Calculated properties

GGA-PBEsol run on monoclinic HfO2, +1% uniaxial deformation along [001] finished: energy relative to the unstrained cell = 0.635 meV/atom, uniaxial stress, positive in tension = 2.159 GPa
AM05 run on RbBrF2 (P63/mmc), (0001)-plane biaxial strain: -1% finished: energy relative to the unstrained cell = 0.374 meV/atom, mean in-plane stress, positive in tension = -0.211 GPa